{"compound": "(110) tetragonal InPd₂Hf surface", "space_group": "P4/mmm", "system": "9.5 Å film", "method": "BEEF-vdW", "remark": "doubtful: it includes the strain energy of another functional's geometry", "surface energy [J/m2]": 1.10}
{"compound": "(112̄0) rhombohedral Al₄NiPtRu₂ surface", "space_group": "R3̄m", "system": "10.5 Å film", "method": "DFT-r2SCAN", "surface energy [J/m2]": 1.96}
{"compound": "(101) tetragonal Al₅CuIr₄ surface", "space_group": "P4/mmm", "system": "8.8 Å film", "method": "DFT-HSE06", "calculated band gap [eV]": 0.00}
{"compound": "Ti3Pd4In2", "space_group": "P-3m1", "system": "(0001) surface, 8.5 Å film", "method": "DFT (LDA)", "remark": "doubtful: it includes the strain energy of another functional's geometry", "surface energy [J/m2]": 1.96}
{"compound": "(112̄0) trigonal KCs₂I₃ surface", "space_group": "P3̄m1", "system": "10.5 Å film", "method": "HSE12", "remark": "doubtful: it includes the strain energy of another functional's geometry", "surface energy [J/m2]": 0.14}
{"compound": "tetragonal BiZrY", "space_group": "I4/mmm", "system": "antimony substituting for bismuth (SbBi), 1 in 10", "method": "DFT-HSE06", "remark": "doubtful: it includes the strain energy of another functional's geometry", "substitution energy [eV]": -0.76}
{"compound": "IrKS₂", "system": "(112̄0)-oriented slab, about 11 Å thick (on the ordered crystal's own axes), with Cs for the outermost K", "method": "WC", "ionization potential [eV]": 2.55}
{"compound": "PbCdSe2", "space_group": "P63mc", "method": "rSCAN", "electron effective mass [m_e]": 0.29}
{"compound": "(112̄0) trigonal ordered GaP₀.₅Sb₀.₅ surface", "space_group": "P3m1", "system": "8.1 Å film", "method": "HSE12+SOC", "ionization potential [eV]": 5.32}
{"compound": "rhombohedral Cu₂NiMg₄", "space_group": "R3̄m", "method": "SevenNet-l3i5 (machine-learned potential)", "lowest optical phonon at the zone centre (negative if imaginary) [cm⁻¹]": 81.56}
{"compound": "rhombohedral Ru₄YAs₆P₆", "space_group": "R3̄", "method": "vdW-DF3-opt2", "remark": "doubtful: it includes the strain energy of another functional's geometry", "energy of mixing from YRu4P12 and YRu4As12 in the Im-3 structure [meV/atom]": 28.35}
{"compound": "Ag2La4HgSn", "space_group": "Pmmm", "method": "HISS", "density of states within about 0.4 eV of the Fermi level [states/eV per atom]": 0.707}
{"compound": "SrCaBi2O6", "space_group": "R3", "method": "MACE-MPA-0 (machine-learned potential)", "remark": "doubtful: this method may have relaxed the cell to another structure than the given one", "volume [Å³/atom]": 15.9}
{"compound": "ZnAl4O7", "space_group": "C2/c", "method": "DFT-r2SCAN", "lattice constant a [Å]": 12.62, "lattice constant b [Å]": 8.937, "lattice constant c [Å]": 5.126}
{"compound": "CdSn2S3", "space_group": "Imm2", "system": "neutral Cd vacancy, 30-atom cell", "method": "rVV10", "density of states within about 0.4 eV of the Fermi level [states/eV per atom]": 0.266}
{"compound": "(100) tetragonal Mo₅V₄ surface", "space_group": "I4/mmm", "system": "9.1 Å film", "method": "r2SCAN+SOC", "density of states within about 0.2 eV of the Fermi level [states/eV per atom]": 1.302}